First-principles data

Calculations on HfSiN2O (P21, no. 4) (on the lattice of GeSiN2O) with r2SCAN0 yield a calculated band gap of 5.78 eV. Calculations on Y2AuO4 (I4/mmm) with r2SCAN yield a calculated band gap of 0.00 eV. With PBE, we obtain for In2GaAlO6 (R3, no. 146) (+1.6% biaxial strain in the (0001) plane) a calculated band gap of 1.65 eV. With LDA+SOC, we obtain for B2 NiMn a calculated band gap of 0.00 eV. Measurements on NiMn (L1_0, P4/mmm) find a band gap of 0 eV (a metal, no gap).